Simulation summary

[PET-OMat-S (machine-learned potential)] AlInPAs (R3m, #160), (0001) plane strained biaxially by +3%, remaining dimensions unchanged: ΔE vs. the undeformed cell = 20.41 meV per atom, average in-plane stress (tensile positive) = 4.051 GPa
[r2SCAN] Cd3BeS2Se2 (R3m, #160), (10-10) plane strained biaxially by +1%, remaining dimensions unchanged: softest optical mode frequency at q = 0 (negative if unstable) = 30.75 cm^-1
[HSE06] L12 Cu3Ag (Pm-3m): DOS within ~0.2 eV of E_F = 0.225 states/eV per atom, G_VRH = 42.48 GPa, VRH Young's modulus = 113.5 GPa, single-crystal elastic constant C11 = 145.8 GPa, single-crystal elastic constant C12 = 99.49 GPa, single-crystal elastic constant C44 = 63.69 GPa
[r2SCAN] Ba-Au compound Ba2Au (Amm2, #38): lattice parameter along the a axis = 5.072 angstrom, b = 4.315 angstrom, c = 12.20 angstrom, density ρ = 5.868 g/cc, nearest-neighbor distance averaged over all atoms = 3.377 angstrom
[PBEsol] ZrNi2Ag3 (P6/mmm), on the lattice of ZrNi2Zn3 (remark: without LO-TO splitting): top zone-centre optical mode = 451 cm^-1
[HSE06] titanium tin platinum sulfide (Ti2Sn2PtS10) (P-3m1, #164): calculated VBM–CBM gap = 0.98 eV
[r2SCAN] GeP2 (Pa-3): density ρ = 4.207 g/cc, nearest-neighbor distance averaged over all atoms = 2.256 angstrom, lattice parameter along the a axis = 5.967 angstrom, average distance from the P site to its first coordination shell = 2.123 angstrom
[SOGGA11] yttrium zinc antimonide (YZn3Sb3) (P63/mmc, #194) (remark: doubtful: it includes the strain energy of another functional's geometry): heat of formation = -0.37 eV/atom
[TPSS] Sr-Al-Y compound SrAl2Y (Fm-3m, #225): heat of formation = -0.16 eV/atom
[HSE06] ordered Sr0.5Ca0.5O (P4/mmm, #123), at 8 GPa: calculated VBM–CBM gap = 4.88 eV
[r²SCAN+SOC] Ti-Ru-Al compound Ti2Ru3Al (P4/mmm, #123), biaxial ε_∥ = +2.4%, (001) plane: DOS within ~0.2 eV of E_F = 0.446 states/eV per atom, ΔE vs. the undeformed cell = 22.41 meV per atom, average in-plane stress (tensile positive) = 10.28 GPa
[optB86b-vdW] TiGeTe4 (P21212, #18): DOS within ~0.4 eV of E_F = 0.591 states/eV per atom